Q: What does DFT (LDA) give for Cu4Al4Te3SeS4 (P1) (remark: doubtful: it includes the strain energy of another functional's geometry)?
A: The energy of mixing from CuAlSeS and CuAlTeS in the P-4 structure is 3.631 meV/atom.